Simulation summary

When the reaction Rh(C2H4)2(acac)* → Rh(C2H4)(acac)* + C2H4* on Rh(111) precovered with 15.9 Zn per nm² (1.57 nm² cell, acac: acetylacetonate) is calculated with rev-vdW-DF2, the Rh-C distance in the transition state (breaking bond) is 2.90 Å, the magnitude of the transition state's imaginary frequency (rigid slab) is 90 cm-1, the net Bader charge on the adsorbate in the transition state is -0.52 e and the zero-point correction to the forward barrier is -0.10 eV.